compound; space group; case; method; remark; result
intermetallic MgAu₂Ga; #194; r2SCAN structure; r²SCAN with spin–orbit coupling + Boltzmann transport with a constant mean free path; "the same calculation in r2SCAN missed its lab check; so anisotropic that a polycrystal's value can lie far from the mean"; "ordinary RH at 295 K (H ∥ a, low-field limit, negative if electron-like) 4.26 ×10⁻¹⁰ m³/C; 295 K low-field ordinary Hall coefficient (B along c, electrons negative, holes positive) 1.13 ×10⁻¹⁰ m³/C; direction-averaged ordinary low-field Hall coefficient RH at 295 K (negative for electrons) 3.22 ×10⁻¹⁰ m³/C"
YNiSi₃ (yttrium nickel silicide); #65; r2SCAN structure, axes a < c < b; r²SCAN with spin–orbit coupling + Boltzmann transport with a constant mean free path; "the same calculation in r2SCAN missed its lab check; a component's sign depends on the scattering that is assumed; so anisotropic that a polycrystal's value can lie far from the mean"; "ordinary RH at 295 K (H ∥ a, low-field limit, negative if electron-like) -0.719 ×10⁻¹⁰ m³/C; normal Hall coefficient at 295 K (low field along b, negative for n-type conduction) 4.91 ×10⁻¹⁰ m³/C; 295 K low-field ordinary Hall coefficient (B along c, electrons negative, holes positive) -4.14 ×10⁻¹⁰ m³/C; direction-averaged ordinary low-field Hall coefficient RH at 295 K (negative for electrons) 0.017 ×10⁻¹⁰ m³/C"
Hf₂Ni₃Si₄ (hafnium nickel silicide); #64; r2SCAN structure, axes a < c < b; HSE06 + Boltzmann transport with a constant relaxation time; "the same calculation in r2SCAN missed its lab check on Hall coefficients for a constant mean free path; a component's sign depends on the scattering that is assumed; so anisotropic that a polycrystal's value can lie far from the mean"; "ordinary RH at 295 K (H ∥ a, low-field limit, negative if electron-like) 14.8 ×10⁻¹⁰ m³/C; normal Hall coefficient at 295 K (low field along b, negative for n-type conduction) 2.67 ×10⁻¹⁰ m³/C; 295 K low-field ordinary Hall coefficient (B along c, electrons negative, holes positive) 1.61 ×10⁻¹⁰ m³/C; direction-averaged ordinary low-field Hall coefficient RH at 295 K (negative for electrons) 6.35 ×10⁻¹⁰ m³/C"
intermetallic Zr₅AgIn₃; #193; r2SCAN structure; LAK + Boltzmann transport with a constant mean free path; "the same calculation in r2SCAN missed its lab check; a component's sign depends on the scattering that is assumed; so anisotropic that a polycrystal's value can lie far from the mean"; "ordinary RH at 295 K (H ∥ a, low-field limit, negative if electron-like) -0.334 ×10⁻¹⁰ m³/C; 295 K low-field ordinary Hall coefficient (B along c, electrons negative, holes positive) 5.92 ×10⁻¹⁰ m³/C; direction-averaged ordinary low-field Hall coefficient RH at 295 K (negative for electrons) 1.75 ×10⁻¹⁰ m³/C"
KCu₄Se₃ (potassium copper selenide); #123; r2SCAN structure; LAK + Boltzmann transport with a constant mean free path; "the same calculation in r2SCAN missed its lab check; so anisotropic that a polycrystal's value can lie far from the mean"; "ordinary RH at 295 K (H ∥ a, low-field limit, negative if electron-like) 11.5 ×10⁻¹⁰ m³/C; 295 K low-field ordinary Hall coefficient (B along c, electrons negative, holes positive) 6.18 ×10⁻¹⁰ m³/C; direction-averaged ordinary low-field Hall coefficient RH at 295 K (negative for electrons) 9.73 ×10⁻¹⁰ m³/C"
ZrNbP (zirconium niobium phosphide); #62; r2SCAN structure, axes b < a < c; PBEsol + Boltzmann transport with a constant relaxation time; the same calculation in r2SCAN missed its lab check on Hall coefficients for a constant mean free path; "ordinary RH at 295 K (H ∥ a, low-field limit, negative if electron-like) -2.68 ×10⁻¹⁰ m³/C; normal Hall coefficient at 295 K (low field along b, negative for n-type conduction) -6.71 ×10⁻¹⁰ m³/C; 295 K low-field ordinary Hall coefficient (B along c, electrons negative, holes positive) -7.35 ×10⁻¹⁰ m³/C; direction-averaged ordinary low-field Hall coefficient RH at 295 K (negative for electrons) -5.58 ×10⁻¹⁰ m³/C"
LaIrIn2; Cmcm; r2SCAN structure, axes a < c < b; PBEsol + Boltzmann transport with a constant relaxation time; "the same calculation in r2SCAN missed its lab check on Hall coefficients for a constant mean free path; the mean Hall coefficient's sign depends on the scattering that is assumed"; "ordinary RH at 295 K (H ∥ a, low-field limit, negative if electron-like) -2.29 ×10⁻¹⁰ m³/C; normal Hall coefficient at 295 K (low field along b, negative for n-type conduction) 2.45 ×10⁻¹⁰ m³/C; 295 K low-field ordinary Hall coefficient (B along c, electrons negative, holes positive) 0.388 ×10⁻¹⁰ m³/C; direction-averaged ordinary low-field Hall coefficient RH at 295 K (negative for electrons) 0.180 ×10⁻¹⁰ m³/C"
Y5S7; C2/m; r2SCAN structure, axes b < c < a; PBEsol + Boltzmann transport with a constant mean free path; "the same calculation in r2SCAN missed its lab check; a component's sign depends on the scattering that is assumed; so anisotropic that a polycrystal's value can lie far from the mean"; direction-averaged ordinary low-field Hall coefficient RH at 295 K (negative for electrons) -3.98 ×10⁻¹⁰ m³/C